DFT results

monoclinic HfO2(-111) hydroxylated to 2.3 bridged and 2.3 terminal OH groups/nm², Cl atom (bonded to Si) of intact adsorbed SiCl4, adsorbate coverage of 0.76 per nm²
functional: HSE06 ΔSCF on r2SCAN+rVV10 geometries
remark: not checked against measurements; at best metastable, as a reacted form is lower
ΔE_B(Cl 2p3/2) relative to Si-bonded Cl in SiCl4 gas: -1.82 eV

NiCp2 adsorbed on fluorinated α-Al2O3(0001), with 15.3 bridging F per nm², coverage 0.73 per nm², intact
functional: rev-vdW-DF2//r2SCAN+rVV10
remark: not checked against measurements
adsorption energy, defined as E(adsorbate/surface) − E(surface) − E(free adsorbate): -0.34 eV